We ran binary-encounter-Bethe (BEB) theory on G0W0 levels//ωB97X-D3(BJ) on gaseous SiCl3(O2CH) (name: trichloro(formato)silane) (remark: not checked against measurements) and found that its electron-impact ionization rate coefficient (Maxwellian electrons, kT = 2 eV) is 1.8e-16 m³/s, its electron-impact ionization rate coefficient (Maxwellian electrons, kT = 3 eV) is 2.1e-15 m³/s, its electron-impact ionization rate coefficient (Maxwellian electrons, kT = 5 eV) is 1.7e-14 m³/s and its electron-impact ionization rate coefficient (Maxwellian electrons, kT = 10 eV) is 1e-13 m³/s. When gaseous MoCl3(OiPr) (name: trichloro(isopropoxo)molybdenum) is calculated with binary-encounter-Bethe (BEB) theory on G0W0 levels//ωB97X-D3(BJ) (remark: not checked against measurements), the electron-impact ionization rate coefficient (Maxwellian electrons, kT = 2 eV) is 5.6e-16 m³/s, the electron-impact ionization rate coefficient (Maxwellian electrons, kT = 3 eV) is 4.8e-15 m³/s, the electron-impact ionization rate coefficient (Maxwellian electrons, kT = 5 eV) is 3.3e-14 m³/s and the electron-impact ionization rate coefficient (Maxwellian electrons, kT = 10 eV) is 1.7e-13 m³/s. When gaseous MgCl(SMe) (name: chloro(methanethiolato)magnesium) is calculated with binary-encounter-Bethe (BEB) theory on G0W0 levels//ωB97X-D3(BJ) (remark: not checked against measurements), the electron-impact ionization rate coefficient (Maxwellian electrons, kT = 2 eV) is 5.5e-16 m³/s, the electron-impact ionization rate coefficient (Maxwellian electrons, kT = 3 eV) is 4.1e-15 m³/s, the electron-impact ionization rate coefficient (Maxwellian electrons, kT = 5 eV) is 2.4e-14 m³/s and the electron-impact ionization rate coefficient (Maxwellian electrons, kT = 10 eV) is 1.1e-13 m³/s. When gaseous Sn(OH)(acac) (name: (acetylacetonato)(hydroxo)tin) is calculated with binary-encounter-Bethe (BEB) theory on G0W0 levels//ωB97X-D3(BJ) (remark: not checked against measurements), the electron-impact ionization rate coefficient (Maxwellian electrons, kT = 2 eV) is 5.8e-16 m³/s, the electron-impact ionization rate coefficient (Maxwellian electrons, kT = 3 eV) is 4.5e-15 m³/s, the electron-impact ionization rate coefficient (Maxwellian electrons, kT = 5 eV) is 2.8e-14 m³/s and the electron-impact ionization rate coefficient (Maxwellian electrons, kT = 10 eV) is 1.4e-13 m³/s. We ran binary-encounter-Bethe (BEB) theory on G0W0 levels//ωB97X-D3(BJ) on gaseous Sc(NH2)(OiPr)2 (name: amidodiisopropoxoscandium) (remark: not checked against measurements) and found that its electron-impact ionization rate coefficient (Maxwellian electrons, kT = 2 eV) is 7e-16 m³/s, its electron-impact ionization rate coefficient (Maxwellian electrons, kT = 3 eV) is 5.6e-15 m³/s, its electron-impact ionization rate coefficient (Maxwellian electrons, kT = 5 eV) is 3.7e-14 m³/s and its electron-impact ionization rate coefficient (Maxwellian electrons, kT = 10 eV) is 1.9e-13 m³/s. We ran binary-encounter-Bethe (BEB) theory on G0W0 levels//ωB97X-D3(BJ) on gaseous Ta(NtBu)(NEtMe) (name: (tert-butylimido)(ethylmethylamido)tantalum) (remark: not checked against measurements) and found that its electron-impact ionization rate coefficient (Maxwellian electrons, kT = 2 eV) is 3e-15 m³/s, its electron-impact ionization rate coefficient (Maxwellian electrons, kT = 3 eV) is 1.4e-14 m³/s, its electron-impact ionization rate coefficient (Maxwellian electrons, kT = 5 eV) is 6.3e-14 m³/s and its electron-impact ionization rate coefficient (Maxwellian electrons, kT = 10 eV) is 2.6e-13 m³/s. When gaseous Mo(MeCp)(NO) (name: (methylcyclopentadienyl)(nitrosyl)molybdenum) is calculated with binary-encounter-Bethe (BEB) theory on G0W0 levels//ωB97X-D3(BJ) (remark: not checked against measurements; a ground state's spin is unsure), the electron-impact ionization rate coefficient (Maxwellian electrons, kT = 2 eV) is 1.9e-15 m³/s, the electron-impact ionization rate coefficient (Maxwellian electrons, kT = 3 eV) is 1e-14 m³/s, the electron-impact ionization rate coefficient (Maxwellian electrons, kT = 5 eV) is 4.7e-14 m³/s and the electron-impact ionization rate coefficient (Maxwellian electrons, kT = 10 eV) is 2e-13 m³/s. We ran binary-encounter-Bethe (BEB) theory on G0W0 levels//ωB97X-D3(BJ) on gaseous In(OH)(Me-amd)2 (name: bis(N,N'-dimethylacetamidinato)(hydroxo)indium) (remark: not checked against measurements) and found that its electron-impact ionization rate coefficient (Maxwellian electrons, kT = 2 eV) is 1.4e-15 m³/s, its electron-impact ionization rate coefficient (Maxwellian electrons, kT = 3 eV) is 9.5e-15 m³/s, its electron-impact ionization rate coefficient (Maxwellian electrons, kT = 5 eV) is 5.5e-14 m³/s and its electron-impact ionization rate coefficient (Maxwellian electrons, kT = 10 eV) is 2.7e-13 m³/s. We ran binary-encounter-Bethe (BEB) theory on G0W0 levels//ωB97X-D3(BJ) on gaseous HfH(iPr)3 (name: hydridotriisopropylhafnium) (remark: not checked against measurements) and found that its electron-impact ionization rate coefficient (Maxwellian electrons, kT = 2 eV) is 1.3e-15 m³/s, its electron-impact ionization rate coefficient (Maxwellian electrons, kT = 3 eV) is 8.8e-15 m³/s, its electron-impact ionization rate coefficient (Maxwellian electrons, kT = 5 eV) is 5.2e-14 m³/s and its electron-impact ionization rate coefficient (Maxwellian electrons, kT = 10 eV) is 2.5e-13 m³/s. We ran binary-encounter-Bethe (BEB) theory on G0W0 levels//ωB97X-D3(BJ) on gaseous ReO2Me (name: methyldioxorhenium) (remark: not checked against measurements) and found that its electron-impact ionization rate coefficient (Maxwellian electrons, kT = 2 eV) is 2.9e-16 m³/s, its electron-impact ionization rate coefficient (Maxwellian electrons, kT = 3 eV) is 2.2e-15 m³/s, its electron-impact ionization rate coefficient (Maxwellian electrons, kT = 5 eV) is 1.4e-14 m³/s and its electron-impact ionization rate coefficient (Maxwellian electrons, kT = 10 eV) is 7.4e-14 m³/s. We ran binary-encounter-Bethe (BEB) theory on G0W0 levels//ωB97X-D3(BJ) on gaseous MoF2(OH) (name: difluoro(hydroxo)molybdenum) (remark: not checked against measurements) and found that its electron-impact ionization rate coefficient (Maxwellian electrons, kT = 2 eV) is 2e-16 m³/s, its electron-impact ionization rate coefficient (Maxwellian electrons, kT = 3 eV) is 1.6e-15 m³/s, its electron-impact ionization rate coefficient (Maxwellian electrons, kT = 5 eV) is 1e-14 m³/s and its electron-impact ionization rate coefficient (Maxwellian electrons, kT = 10 eV) is 5.6e-14 m³/s. When gaseous SnMe3Ph (name: trimethyl(phenyl)tin) is calculated with binary-encounter-Bethe (BEB) theory on G0W0 levels//ωB97X-D3(BJ) (remark: not checked against measurements), the electron-impact ionization rate coefficient (Maxwellian electrons, kT = 2 eV) is 9.6e-16 m³/s, the electron-impact ionization rate coefficient (Maxwellian electrons, kT = 3 eV) is 7.1e-15 m³/s, the electron-impact ionization rate coefficient (Maxwellian electrons, kT = 5 eV) is 4.3e-14 m³/s and the electron-impact ionization rate coefficient (Maxwellian electrons, kT = 10 eV) is 2.1e-13 m³/s. When gaseous ZrCpCl (name: chloro(cyclopentadienyl)zirconium) is calculated with binary-encounter-Bethe (BEB) theory on G0W0 levels//ωB97X-D3(BJ) (remark: not checked against measurements), the electron-impact ionization rate coefficient (Maxwellian electrons, kT = 2 eV) is 1.9e-15 m³/s, the electron-impact ionization rate coefficient (Maxwellian electrons, kT = 3 eV) is 9.4e-15 m³/s, the electron-impact ionization rate coefficient (Maxwellian electrons, kT = 5 eV) is 4.4e-14 m³/s and the electron-impact ionization rate coefficient (Maxwellian electrons, kT = 10 eV) is 1.8e-13 m³/s. We ran binary-encounter-Bethe (BEB) theory on G0W0 levels//ωB97X-D3(BJ) on gaseous BiI (name: bismuth monoiodide) (remark: not checked against measurements) and found that its electron-impact ionization rate coefficient (Maxwellian electrons, kT = 2 eV) is 1.1e-15 m³/s, its electron-impact ionization rate coefficient (Maxwellian electrons, kT = 3 eV) is 6.6e-15 m³/s, its electron-impact ionization rate coefficient (Maxwellian electrons, kT = 5 eV) is 3.1e-14 m³/s and its electron-impact ionization rate coefficient (Maxwellian electrons, kT = 10 eV) is 1.2e-13 m³/s. We ran binary-encounter-Bethe (BEB) theory on G0W0 levels//ωB97X-D3(BJ) on gaseous Zr(SiCl3)Cl3 (name: trichloro(trichlorosilyl)zirconium) (remark: not checked against measurements) and found that its electron-impact ionization rate coefficient (Maxwellian electrons, kT = 2 eV) is 4.9e-16 m³/s, its electron-impact ionization rate coefficient (Maxwellian electrons, kT = 3 eV) is 4.8e-15 m³/s, its electron-impact ionization rate coefficient (Maxwellian electrons, kT = 5 eV) is 3.5e-14 m³/s and its electron-impact ionization rate coefficient (Maxwellian electrons, kT = 10 eV) is 1.9e-13 m³/s. We ran binary-encounter-Bethe (BEB) theory on G0W0 levels//ωB97X-D3(BJ) on gaseous IrH2Cl (name: chlorodihydridoiridium) (remark: not checked against measurements) and found that its electron-impact ionization rate coefficient (Maxwellian electrons, kT = 2 eV) is 4.7e-16 m³/s, its electron-impact ionization rate coefficient (Maxwellian electrons, kT = 3 eV) is 3.4e-15 m³/s, its electron-impact ionization rate coefficient (Maxwellian electrons, kT = 5 eV) is 2e-14 m³/s and its electron-impact ionization rate coefficient (Maxwellian electrons, kT = 10 eV) is 9.2e-14 m³/s.